| Formula | Symmetry | Case | Method | Remark | Result |
|---|---|---|---|---|---|
| CaY2CrO6 | R-3 | - | revPBE | - | DOS near EF (about ±0.2 eV) 0.572 states/eV per atom; near-EF spin polarization 100 %; maximum site-projected spin moment 1.927 μB |
| HfMo3N4 | P-3m1 | - | DFT (PBE) | - | DOS near EF (about ±0.2 eV) 0.363 states/eV per atom |
| CaF2-type nickel disilicide | - | - | DFT (PBEsol) | - | DOS near EF (about ±0.2 eV) 0.298 states/eV per atom; average Fermi velocity 6.609 10⁵ m/s |
| MoIrSi | F-43m | - | DFT-LDA | - | DOS near EF (about ±0.2 eV) 0.745 states/eV per atom; average Fermi velocity 3.743 10⁵ m/s |
| TlGaBi2 | P4/mmm | - | DFT-LDA | - | DOS near EF (about ±0.2 eV) 0.450 states/eV per atom |
| Ti2ZrTaSi4 | Pm | - | DFT (PBE) | - | DOS near EF (about ±0.2 eV) 0.461 states/eV per atom |
| ordered Zr0.5Ti0.5Sn | Pmn2_1 | -1.5% (010) biaxial strain | DFT (r2SCAN) | doubtful | DOS near EF (about ±0.2 eV) 0.365 states/eV per atom |
| TaSnPtS6 | P3m1 | uniaxial strain ∥ [1-100]: -1% | rev-vdW-DF2 | - | DOS near EF (about ±0.2 eV) 0.231 states/eV per atom; ΔE vs. the undeformed cell 0.879 meV atom⁻¹; axial stress under uniaxial loading (tensile positive) -1.343 GPa |